Calculated properties

Calculations on a-SiO₂/a-InGaZnO₄ interface with a nearby oxygen vacancy (distance to interface 1 = 4.1 Å, in a-SiO₂, Si coordination number 2) with HISS (remark: one site in one model; one charge is only metastable; not converged with the cell's size; the same calculation in HSE06 missed its lab check) yield a thermodynamic transition level ε(+2/+1) relative to the valence band maximum of amorphous InGaZnO₄ of 3.80 eV and a thermodynamic transition level ε(+2/0) relative to the valence band maximum of amorphous InGaZnO₄ of 3.58 eV.